DFT results

Q: What does r2SCAN+rVV10 give for tetragonal Bi₂Cu₂InO₄S₂ (I4/mmm, No. 139)?
A: The R(450 nm) is 20 %, the R(550 nm) is 25 %, the R(633 nm) is 21 % and the R(650 nm) is 20 %.

Task: estimate the r²SCAN result for monoclinic La₂Mg₆Ag (C2/m, No. 12).
Answer: R(450 nm) 52 %, R(550 nm) 63 %, R(633 nm) 65 % and R(650 nm) 64 %

Q: What does r²SCAN give for orthorhombic La₇Zn₃N₂ (Cmmm, No. 65)?
A: The R(450 nm) is 55 %, the R(550 nm) is 60 %, the R(633 nm) is 60 % and the R(650 nm) is 60 %.

Q: What does r²SCAN give for ZrNbSn (I4/mmm)?
A: The R(450 nm) is 50 %, the R(550 nm) is 53 %, the R(633 nm) is 58 % and the R(650 nm) is 58 %.

Task: estimate the r²SCAN result for cubic Cr₃RuN (Pm3̄m, No. 221).
Answer: R(450 nm) 54 %, R(550 nm) 63 %, R(633 nm) 65 % and R(650 nm) 65 %

Task: estimate the r²SCAN result for monoclinic Sc₄Ni₃C₅ (C2/m, No. 12).
Answer: R(450 nm) 39 %, R(550 nm) 42 %, R(633 nm) 47 % and R(650 nm) 47 %

Task: estimate the r²SCAN result for orthorhombic HoAu₃ (Pmmn, No. 59).
Answer: R(450 nm) 48 %, R(550 nm) 60 %, R(633 nm) 65 % and R(650 nm) 64 %

Q: What does r²SCAN give for rhombohedral Hf₄SnS₈ (R3̄m, No. 166)?
A: The R(450 nm) is 34 %, the R(550 nm) is 23 %, the R(633 nm) is 18 % and the R(650 nm) is 18 %.

Task: estimate the r2SCAN+U+rVV10 result for rhombohedral TiF (R3̄m, No. 166).
Answer: R(450 nm) 41 %, R(550 nm) 37 %, R(633 nm) 41 % and R(650 nm) 40 %

Q: What does r²SCAN give for NiAs-type CoSb?
A: The R(450 nm) is 40 %, the R(550 nm) is 45 %, the R(633 nm) is 54 % and the R(650 nm) is 55 %.

Q: What does r²SCAN give for hexagonal YCu₂Sn (P6₃/mmc, No. 194)?
A: The R(450 nm) is 55 %, the R(550 nm) is 46 %, the R(633 nm) is 40 % and the R(650 nm) is 40 %.

Task: estimate the r²SCAN result for monoclinic CaY₄S₄ (C2/m, No. 12).
Answer: R(450 nm) 29 %, R(550 nm) 53 %, R(633 nm) 57 % and R(650 nm) 59 %

Task: estimate the r²SCAN result for tetragonal YSc₂AlO (P4/mmm, No. 123).
Answer: R(450 nm) 52 %, R(550 nm) 57 %, R(633 nm) 56 % and R(650 nm) 55 %

Q: What does r²SCAN give for orthorhombic Zr₅Ir₆Zn (Immm, No. 71)?
A: The R(450 nm) is 47 %, the R(550 nm) is 53 %, the R(633 nm) is 56 % and the R(650 nm) is 56 %.

Q: What does r²SCAN give for orthorhombic TmCoC₂ (Amm2, No. 38)?
A: The R(450 nm) is 39 %, the R(550 nm) is 34 %, the R(633 nm) is 39 % and the R(650 nm) is 39 %.

Q: What does r²SCAN give for hexagonal Y₃Au₂Al₃ (P6̄2m, No. 189)?
A: The R(450 nm) is 49 %, the R(550 nm) is 58 %, the R(633 nm) is 66 % and the R(650 nm) is 68 %.